Computed values

HSE06-D3(BJ)//r2SCAN+rVV10 run on bare monoclinic HfO₂(1̄11), reaction WF5* → WF4* + F* (further dissociation; following WF6 → WF5* + F*; the grafted W is bonded to two O of the surface), A = 1.31 nm² per surface cell (remark: not checked against measurements) finished: ΔE_rxn = -0.82 eV, reaction energy to the product at the most stable site found = -1.76 eV
r2SCAN molecular dynamics run on reconstructed amorphous SiO₂ with OH, plus 4.1 HF per nm², recoil ejection of H2O from the surface, H₂O launched outward along the normal with 1.048 eV, all its atoms at one velocity, no covalent anchoring, H topmost atom, cell area 1.45 nm², 0 K, one run (remark: may be off, as the trajectory didn't conserve energy well; a learned potential made the glass) finished: potential energy change at 16.3 fs = 0.11 eV, potential energy change at 32.8 fs = 0.26 eV, potential energy change at 50.8 fs = 0.40 eV, potential energy change at 70.3 fs = 0.48 eV, potential energy change at 92.8 fs = 0.57 eV, potential energy change at 118.3 fs = 0.65 eV